Computed values

Sn6GeSi5 in P3m1, #156, neutral point defect V_Sn (site 3 of 6), 36-atom cell by DFT-PBEsol (remark: doubtful) => net spin magnetization integrated over the cell 0.189 Bohr magnetons, largest on-site spin moment 0.019 Bohr magnetons
Mg2OS in Pmmn, #59, point defect P_S, 1 in 8 by DFT (LDA) => net spin magnetization integrated over the cell 1 Bohr magnetons, largest on-site spin moment 0.628 Bohr magnetons
In6PAs5 in R3, #146, neutral point defect As_In (site 4 of 4), 48-atom cell by optB86b-vdW => net spin magnetization integrated over the cell 0.003 Bohr magnetons, largest on-site spin moment 0.000 Bohr magnetons
bismuth indium selenide (BiIn3Se6) in P2_1/m, #11, point defect Pb_In (site 2 of 3), 1 in 12 by DFT (r2SCAN) (remark: doubtful) => net spin magnetization integrated over the cell 0.333 Bohr magnetons, largest on-site spin moment 0.053 Bohr magnetons
barium uranium manganese oxide (Ba2UMnO6) in Fm-3m, #225, neutral point defect Mn_U, 40-atom cell by DFT-PBEsol => net spin magnetization integrated over the cell 21 Bohr magnetons, largest on-site spin moment 3.789 Bohr magnetons
tungsten oxide (WO3) in Pm-3m, #221, point defect Pt_W, 25% Pt by DFT (r2SCAN) => net spin magnetization integrated over the cell 2 Bohr magnetons, largest on-site spin moment 0.507 Bohr magnetons
ordered MoVS2.5Se1.5 in Pm, #6, point defect Sb_V (next to 1 S and 5 Se), 1 in 4 by r²SCAN+D3(BJ) (remark: doubtful) => net spin magnetization integrated over the cell 1.432 Bohr magnetons
silver titanium fluoride (Ag3TiF7) in R3m, #160, neutral point defect F_i, 33-atom cell by r²SCAN+rVV10 => net spin magnetization integrated over the cell 1 Bohr magnetons, largest on-site spin moment 0.227 Bohr magnetons
barium nickel oxide (Ba3NiO4) in R-3c, #167, point defect Na_Ni, 1 in 4 by DFT (r2SCAN) => net spin magnetization integrated over the cell 7 Bohr magnetons
Co2B2O5 in P-1, F substituting for O (site 5 of 5), 1 in 20 by DFT-PBEsol => net spin magnetization integrated over the cell 23 Bohr magnetons, largest on-site spin moment 2.491 Bohr magnetons
monoclinic YNbO4, point defect Se_Nb, 1 in 4 by DFT-PBEsol => net spin magnetization integrated over the cell 1 Bohr magnetons, largest on-site spin moment 0.240 Bohr magnetons
CrAsSe in Pca21, neutral Se vacancy, 24-atom cell by DFT (r2SCAN) => net spin magnetization integrated over the cell 24 Bohr magnetons, largest on-site spin moment 3.288 Bohr magnetons
ZnC4H4O4 in C2, #5, point defect N_C (3-fold site), 1 in 16 by PBEsol+D3 => net spin magnetization integrated over the cell 1 Bohr magnetons, largest on-site spin moment 0.229 Bohr magnetons
Hg2Zn2S3Te in Pm, Sb substituting for Te (next to 3 Hg and 1 Zn), 1 in 4 by DFT (LDA) (remark: doubtful) => net spin magnetization integrated over the cell 0.156 Bohr magnetons, largest on-site spin moment 0.056 Bohr magnetons
NiBiAsO5 in P-1, #2, point defect Co_Ni, 1 in 4 by TASK => net spin magnetization integrated over the cell 9.005 Bohr magnetons, largest on-site spin moment 2.753 Bohr magnetons
barium yttrium molybdenum oxide (Ba3Y2MoO9) in P-3m1, #164, neutral point defect Y_Ba (site 1 of 2), 30-atom cell by r²SCAN+rVV10 => net spin magnetization integrated over the cell 1 Bohr magnetons, largest on-site spin moment 0.304 Bohr magnetons
Bi2Ge3O9 in P6_3/m, #176, point defect Be_Bi, 1 in 4 by DFT (r2SCAN) (remark: doubtful) => net spin magnetization integrated over the cell 0.513 Bohr magnetons, largest on-site spin moment 0.036 Bohr magnetons
strontium tin fluoride (SrSnF6) in Fm-3m, #225, point defect In_Sn, 1 in 4 by DFT-PBEsol => net spin magnetization integrated over the cell 1 Bohr magnetons, largest on-site spin moment 0.135 Bohr magnetons
Ga4BP5 in R3m, neutral P vacancy (site 1 of 5), 40-atom cell by TM => net spin magnetization integrated over the cell 0.916 Bohr magnetons, largest on-site spin moment 0.249 Bohr magnetons
barium osmium fluoride (BaOsF6) in R-3m, #166, point defect Y_Ba, 1 in 4 by AK13 => net spin magnetization integrated over the cell 7 Bohr magnetons, largest on-site spin moment 1.683 Bohr magnetons
ordered CdSn0.5Si0.5O3 in R3, #146, neutral point defect Cd_Sn, 40-atom cell by optB88-vdW => net spin magnetization integrated over the cell 1.999 Bohr magnetons, largest on-site spin moment 0.222 Bohr magnetons
tetragonal rutile SnO2, point defect Co_Sn, 1 in 8 by PBEsol+U => net spin magnetization integrated over the cell 3 Bohr magnetons, largest on-site spin moment 2.412 Bohr magnetons
delafossite CuAlO2 in R-3m, #166, point defect P_Cu, 1 in 13 by DFT-PBEsol => net spin magnetization integrated over the cell 2 Bohr magnetons, largest on-site spin moment 0.310 Bohr magnetons
BaTi2AlO6 in Cm, neutral Ti vacancy (6-fold site), 30-atom cell by hybrid DFT (HSE06) => net spin magnetization integrated over the cell 1 Bohr magnetons